DFT results

Compound & Case & Functional & Remark & Oxygen-17 quadrupolar coupling C_Q [MHz] \\
\hline
amorphous InGaZnO4 (cooled at 3 K/ps) & O atom (bonded to 1 In, 2 Ga and 1 Zn at 1.84 to 2.26 Å), defect-free, quenched sample 7 & HSE06 on r2SCAN geometries & such values missed their lab check; a learned potential made the glass & 2.15 \\